{"formula": "copper dialuminide", "sg": "I4/mcm, No. 140", "case": "Ir impurity, rich limits from the elemental reference phases or the onset of spontaneous vacancy formation, neglecting secondary compound phases", "xc": "optB86b-vdW on r²SCAN geometries", "remark": "the same calculation in r2SCAN missed its lab check; this route is in doubt", "equilibrium activation energy Q for diffusion via Al vacancies in the Cu-rich limit, measured from its lowest-energy site [eV]": 2.93, "Al-rich equilibrium activation enthalpy of diffusion via V_Al, with its most stable site as the zero of energy [eV]": 3.89}